Calculated properties

* NaTlSbCl6 [P312]: r2SCAN lattice constant a 6.930 Å, lattice constant c 6.705 Å
* La2GaSb4 [P-4m2], neutral B interstitial, 28-atom cell: PBEsol density of states within about 0.4 eV of the Fermi level 0.389 states/eV per atom
* Mg2Pd3Zn4 [C2/m], (100) surface plane, 8.3 Å film: EV93 work function 3.34 eV
* V4O2H7F [P1]: r2SCAN mean distance from H to its 2 nearest neighbours 1.829 Å